Computed values

* RuPd in P4/mmm, #123: r²SCAN V/N 14.2 Å³/atom